Computed values

formula; case; functional; remark; result
the first intermediate in the aqueous cleavage of the Si-N bond of SiF3-NHCH3 (a cluster model of SiCN) by HF with H3O⁺; "3 further explicit waters, etchant at 1 mol/L, its parts already together, associative path; at this point: adduct"; B3LYP-D4/C-PCM; -; "r(Si–N_leaving) 1.894 Å; Si–O distance to the incoming group 1.782 Å; new bond–leaving group bond angle 178 °"
a free-standing (010) film of 6 cation layers cut from polar orthorhombic (Pca21) Hf0.5Zr0.5O2; polar axis c, Hf and Zr in alternate planes, 2×1 cell, bare, doped with 1 Ge for Hf per 53 Å² cell, dopants in the middle layers; r2SCAN+rVV10; not checked against measurements; "dopant solution energy (source: rutile GeO₂, sink: monoclinic HfO₂) 0.336 eV per Ge; absolute value of the change in the vacuum potential jump on dopant incorporation 0.24 eV"